When Hf₂CN [P4/mmm, tetragonal] is calculated with DFT-r2SCAN (remark: doubtful: it includes the strain energy of another functional's geometry), the E_mix (ref. HfN and HfC, both Fm3̄m) is -76.18 meV per atom.
When the neutral nitrogen vacancy (V_N) in In₃NAsSb [P3m1, trigonal] (24-atom host supercell) is calculated with DFT-PBE, the average displacement of first-nearest-neighbor atoms away from the defect site is 0.041 Å and the maximum atomic displacement in the host lattice is 0.683 Å.
When a (010)-oriented surface of TiVSi₄ (titanium vanadium silicide) [Amm2, orthorhombic] (7.0 Å thick film) is calculated with rev-vdW-DF2, the theoretical energy gap is 0.00 eV.
We ran DFT-r2SCAN on the (111) L12 FePd₃ surface [Pm3̄m, cubic] (9.0 Å thick film) and found that its work function φ is 4.92 eV.